MnP-type platinum monosilicide, (1 0 0) surface plane, Si-terminated, with 2 Pt beneath
functional: r²SCAN
displacement of surface silicon atoms away from the middle of the slab: -0.08 angstrom

Mg6Cu16Si7 (Fm-3m), neutral Si vacancy, site 4a at 0 0 0, Si-rich
functional: r²SCAN
remark: ends as Cu on Si's site beside a vacancy of Cu
unrelaxed defect formation energy: 1.91 eV
ΔM_tot: 0.0 μ_B